Compound, Symmetry, System, Theory, Remark, Result
Ni4AuGa3, P4/mmm, -, r2SCAN+rVV10, -, D(E) averaged from about 0.4 eV below to about 0.4 eV above EF 0.481 states/eV per atom
Mn3N2, I4/mmm, "Be substituting for Mn (5-fold site), 1 in 24", DFT-PBEsol, -, D(E) averaged from about 0.4 eV below to about 0.4 eV above EF 0.623 states/eV per atom; electron spin polarization in an energy window around EF 1.07 %; total spin magnetic moment of the cell 3.802 μB; largest on-site spin moment 2.364 μB
monoclinic RhIr2Te6, "C2/m, no. 12", "bismuth-for-tellurium substitution (next to 3 Ir), doped with 2.78% bismuth", DFT-r2SCAN, -, D(E) averaged from about 0.4 eV below to about 0.4 eV above EF 0.277 states/eV per atom
BaSrMg2Ag2, Fmm2, -, DFT-r2SCAN, -, D(E) averaged from about 0.4 eV below to about 0.4 eV above EF 0.618 states/eV per atom; formation energy referenced to the I4/mmm phases of BaMgAg and SrMgAg 1.015 meV per atom
monoclinic SnNi3S2Se2, "C2, no. 5", -, DFT-PBEsol, -, D(E) averaged from about 0.4 eV below to about 0.4 eV above EF 0.732 states/eV per atom
L12 TiPd3, Pm-3m, "Mn substituting for Ti, 1 in 8", MS-PBEl, -, D(E) averaged from about 0.4 eV below to about 0.4 eV above EF 0.354 states/eV per atom; electron spin polarization in an energy window around EF 2.09 %; total spin magnetic moment of the cell 4.62 μB; largest on-site spin moment 4.223 μB
tetragonal AgCu2SbSe4, "I-42m, no. 121", "mercury-for-silver substitution, 1 out of 4", r2SCAN+SOC, -, D(E) averaged from about 0.4 eV below to about 0.4 eV above EF 0.271 states/eV per atom
A15 niobium-germanium, -, "iridium-for-germanium substitution, doped with 25% iridium", DFT-HSE06, -, D(E) averaged from about 0.4 eV below to about 0.4 eV above EF 0.731 states/eV per atom
triclinic CaPt5Sb, "P-1, no. 2", -, DFT-r2SCAN, -, D(E) averaged from about 0.4 eV below to about 0.4 eV above EF 0.577 states/eV per atom
tetragonal CaPt2ZnSi, "P4/nmm, no. 129", -, r2SCAN+SOC, -, D(E) averaged from about 0.4 eV below to about 0.4 eV above EF 0.438 states/eV per atom
C11b Cr2Al, I4/mmm, "Ga substituting for Al, 1 in 9", DFT-r2SCAN, "doubtful: the average over energy may be far from the value at the Fermi level itself, and can even change the other way", D(E) averaged from about 0.4 eV below to about 0.4 eV above EF 0.717 states/eV per atom
FeMn2S4, Cm, "neutral Fe vacancy, 28-atom cell", DFT (LDA), doubtful, D(E) averaged from about 0.4 eV below to about 0.4 eV above EF 0.873 states/eV per atom; electron spin polarization in an energy window around EF 4.27 %; total spin magnetic moment of the cell 0.407 μB; largest on-site spin moment 3.030 μB
tetragonal PtPd3Au2, "P4/mmm, no. 123", -, r2SCAN-L, -, D(E) averaged from about 0.4 eV below to about 0.4 eV above EF 1.098 states/eV per atom
orthorhombic Mg2YPd, "Cmcm, no. 63", "platinum-for-palladium substitution, 1 out of 6", DFT-r2SCAN, -, D(E) averaged from about 0.4 eV below to about 0.4 eV above EF 0.527 states/eV per atom
monoclinic CaPd2P2, "P2/m, no. 10", "tantalum-for-calcium substitution, 1 out of 6", DFT-HSE06, -, D(E) averaged from about 0.4 eV below to about 0.4 eV above EF 0.295 states/eV per atom
triclinic AuAg4In, "P-1, no. 2", -, vdW-DF2, -, D(E) averaged from about 0.4 eV below to about 0.4 eV above EF 0.287 states/eV per atom